Task: estimate the rMS-RPBEl result for a lanthanum-for-radium substitution in RaAs₃ (space group C2/m) (1 in every 8 substituted) (remark: doubtful: it includes the strain energy of another functional's geometry).
Answer: energy of substitution -0.05 eV

Task: estimate the OFR2 result for Sb substituting for Sn in fluorite-type PtSn2 (space group Fm-3m) (1 in 16) (remark: doubtful: it includes the strain energy of another functional's geometry).
Answer: energy of substitution 0.46 eV

Q: What does r2SCAN+SOC give for a zinc-for-indium substitution in Ti₄InSnC₂ (space group P6̄m2) (1 in every 4 substituted) (remark: doubtful: it includes the strain energy of another functional's geometry)?
A: The energy of substitution is 0.49 eV.

Task: estimate the GGA-PBEsol result for In substituting for Pt in Pt2Si (space group I4/mmm) (1 in 16).
Answer: energy of substitution 2.55 eV

Task: estimate the rVV10 result for a gold-for-selenium substitution (site 1 of 2) in ε-indium monoselenide (1 in every 16 substituted).
Answer: energy of substitution 1.74 eV

Q: What does optB88-vdW give for a rhenium-for-molybdenum substitution (site 2 of 2) in WTiMo₂S₈ (space group Pmm2) (1 in every 4 substituted) (remark: doubtful: it includes the strain energy of another functional's geometry)?
A: The energy of substitution is 0.26 eV.

Q: What does r2SCAN+rVV10 give for a germanium-for-aluminum substitution in Rh₃Al (space group I4/mmm) (1 in every 8 substituted)?
A: The energy of substitution is 0.96 eV.

Q: What does r²SCAN give for a cadmium-for-thallium substitution in Tl₂ZrF₆ (space group P3̄m1) (1 in every 6 substituted)?
A: The energy of substitution is 1.75 eV.

Task: estimate the rSCAN result for a bismuth-for-selenium substitution (site 2 of 3) in La₃CuSiSe₇ (space group P6₃) (1 in every 14 substituted) (remark: doubtful: it includes the strain energy of another functional's geometry).
Answer: energy of substitution 3.54 eV

Q: What does PET-OMat-S (machine-learned potential) give for W substituting for Cu in Cu2HgSnTe4 (space group I-42m) (1 in 8)?
A: The energy of substitution is 3.06 eV.

Task: estimate the r²SCAN result for Ge substituting for Sb in SrCu2SnSb2 (space group P-3m1) (1 in 8).
Answer: energy of substitution 0.55 eV

Q: What does rev-vdW-DF2 give for a tantalum-for-zirconium substitution in ZrNbW₄ (space group F4̄3m) (1 in every 4 substituted) (remark: doubtful: it includes the strain energy of another functional's geometry)?
A: The energy of substitution is 0.71 eV.